First-principles data

Calculations on N incorporated on the O sublattice paired with N incorporated on the O sublattice (N(O)–N(O)) in corundum (alumina) (charge +1, spin 1/2, about C1 symmetry, nucleus: Al with 5 O at 1.84 to 1.98 Å and 1 N at 2.00 Å, 2.83 Å from the atom with the most spin) with r2SCAN on HSE06 geometries yield a quadrupole coupling constant CQ(²⁷Al) of 2.66 MHz and a spin-up minus spin-down electron count in the atom's Voronoi cell of 0.032 electrons.